1. YInSc5N7 (space group Cm, #8), +2% isotropic strain within the (001) plane: PET-OMAD-S (machine-learned potential) strain energy Es 11.22 meV per atom, average in-plane stress (tensile positive) 7.361 GPa
2. LaCu2InO4 (space group C2/m), +2% biaxial strain in the (001) plane, other dimensions held: DFT-PBE strain energy Es 10.03 meV per atom, average in-plane stress (tensile positive) 4.676 GPa
3. MgZnSe2 (space group P3m1, #156), +0.5% uniaxial deformation along [1-100]: MACE-MPA-0 (machine-learned potential) strain energy Es 0.112 meV per atom, uniaxial stress (tension positive) 0.281 GPa
4. CdZn3S3Se (space group Cm, #8), +1.6% isotropic strain within the (001) plane: Stillinger-Weber (force field) strain energy Es 4.316 meV per atom, average in-plane stress (tensile positive) 1.950 GPa
5. chromium niobate (space group Cmmm, #65), +2.25% uniaxial deformation along [010]: MACE-MPA-0 (machine-learned potential) strain energy Es 5.176 meV per atom, uniaxial stress (tension positive) 6.345 GPa
6. zinc-blende aluminum phosphide (space group F-43m, #216), -0.5% isotropic strain within the (110) plane: MACE-MPA-0 (machine-learned potential) strain energy Es 0.595 meV per atom, average in-plane stress (tensile positive) -0.922 GPa
7. ScAlN2 (space group P4/mmm), -1.2% biaxial strain in the (100) plane: SevenNet-l3i5 (machine-learned potential) strain energy Es 4.370 meV per atom, average in-plane stress (tensile positive) -5.815 GPa
8. Li4CaMgSi2 (space group R3m), +2% biaxial strain in the (0001) plane: PET-OMat-S (machine-learned potential) (remark: doubtful: it relaxed to a cell whose proportions differ from the given one's by over 8%) strain energy Es 3.536 meV per atom, average in-plane stress (tensile positive) 1.438 GPa
9. SiSn (space group Pmma, #51), +1.5% isotropic strain within the (001) plane: DFT-PBE strain energy Es 3.619 meV per atom, average in-plane stress (tensile positive) 1.366 GPa
10. scheelite-type silver perrhenate, +3.6% biaxial strain parallel to (100), zero out-of-plane strain: DFT-PBEsol strain energy Es 9.490 meV per atom, average in-plane stress (tensile positive) 3.235 GPa
11. MgZnO2 (space group P-6m2), +1.6% uniaxial strain along [0001], other dimensions held: revPBE+D3(BJ) strain energy Es 2.195 meV per atom, uniaxial stress (tension positive) 3.895 GPa
12. Na2CoGaO4 (space group C2/m, #12), +2.4% uniaxial deformation along [010]: DFT-r2SCAN strain energy Es 5.117 meV per atom, uniaxial stress (tension positive) 6.954 GPa
13. PtCo3SnS2 (space group R-3m, #166), under uniaxial strain of +1.6% in the [0001] direction, other dimensions fixed: PET-OMat-S (machine-learned potential) strain energy Es 2.389 meV per atom, uniaxial stress (tension positive) 3.086 GPa
14. CdZnS2 (space group P3m1, #156), +1% biaxial strain parallel to (0001), zero out-of-plane strain: PET-OMat-S (machine-learned potential) strain energy Es 1.878 meV per atom, average in-plane stress (tensile positive) 1.271 GPa
15. 1T-HfSe2 (space group P-3m1), -3% biaxial strain in the (0001) plane: MACE-MPA-0+D3(BJ) (machine-learned potential) strain energy Es 18.07 meV per atom, average in-plane stress (tensile positive) -4.286 GPa
16. CuAu-ordered silver indium selenide, +3% biaxial strain parallel to (110), zero out-of-plane strain: DFT (LDA) strain energy Es 17.28 meV per atom, average in-plane stress (tensile positive) 3.320 GPa